With DFT-PBE, we obtain for Ti substituting for Hf in HfZrW4 (F-43m) (1 in 4) a lattice constant a of 7.617 Å, a mean distance from the doped site to its 16 nearest neighbours of 3.183 Å and a change in volume per atom of -0.664 %.
With DFT-PBEsol, we obtain for ZrWC<sub>2</sub> (P-6m2, No. 187) a lattice constant a of 3.036 Å, a lattice constant c of 5.779 Å, a density of 10.77 g/cm³, a mean distance to the nearest neighbour of 2.232 Å and a shortest distance between two atoms of 2.190 Å.
With DFT (LDA), we obtain for the (100) surface of ZrO2 (Pca21) (7.9 Å film) an electron affinity of 4.15 eV. When ZrO2 (phase not stated) is measured, the electron affinity is 2.07 eV.
Calculations on C<sub>N</sub> (site 8 of 8) in ordered Ge<sub>0.5</sub>Si<sub>2.5</sub>N<sub>4</sub> (Pm, No. 6) (substituted fraction x = 1/16) with HSE06@PBE yield a calculated widest gap near the Fermi level of 2.852 eV, a calculated gap between filled and empty levels of 1.994 eV, a net spin moment of the cell of 1 μB and a largest spin moment on one atom of 0.234 μB.
With PET-OMat-S (machine-learned potential), we obtain for Vac<sub>O</sub><sup>×</sup> in cubic ReO<sub>3</sub> (rhenium-rich, 32 atoms/cell) a formation energy of 1.66 eV.
With DFT-r2SCAN, we obtain for In<sub>Ni</sub> in ilmenite NiTiO<sub>3</sub> (R-3, No. 148) (substituted fraction x = 1/8) (remark: not the ground state) a net spin moment of the cell of 13 μB and a largest spin moment on one atom of 1.602 μB.
Calculations on Rh<sub>2</sub>CdSn(110) (Fm-3m, No. 225) (film thickness 6.8 Å) with PET-OMat-S (machine-learned potential) yield a surface energy of 0.95 J/m².
With PET-OMat-S (machine-learned potential), we obtain for the (010) surface of Ga3AlPAs3 (Cm) (9.9 Å film) a surface energy of 0.63 J/m².
Calculations on K<sub>3</sub>B<sub>2</sub>Ta<sub>2</sub>NbO<sub>12</sub> (Amm2, No. 38) with DFT-r2SCAN yield a formation energy of -2.86 eV per atom.
With rev-vdW-DF2, we obtain for an atomically thin sheet of ZrSnS<sub>4</sub> (P2/m, No. 10) (4 layers thick) a cleavage energy of 0.38 J/m².
Calculations on Vac<sub>S</sub><sup>×</sup> in a sheet of NbS<sub>2</sub> (36-atom host supercell) with PW91 yield a density of states within about 0.4 eV of the Fermi level of 0.571 states/eV per atom.
With DFT-PBEsol, we obtain for a neutral O vacancy in corundum V2O3 (R-3c) (40-atom cell) a mean outward shift of the defect site's first shell of neighbours of -0.046 Å and a largest shift of a host atom of 0.067 Å.
With HSE06@PBE, we obtain for a sheet of Hf3S5Se (R3) (1 layer) an ionization potential of 6.74 eV.
Calculations on Al<sub>i</sub><sup>×</sup> in InAlPAs (R3m, No. 160) (vs. pure elements, 28 atoms/cell) with DFT-r2SCAN (remark: doubtful: it includes the strain energy of another functional's geometry) yield a formation energy of 3.29 eV.
With DFT-PBE, we obtain for 2H-GaP(10-10) (film thickness 13.5 Å) a mean distance to the nearest neighbour of 2.349 Å, a distance between the film's outermost nuclei of 11.64 Å and a shortest distance between two atoms of 2.271 Å.
With DFT-PBE, we obtain for Na<sub>4</sub>RuIrO<sub>6</sub> (C2, No. 5) a net magnetic moment of 0.25 μB per atom.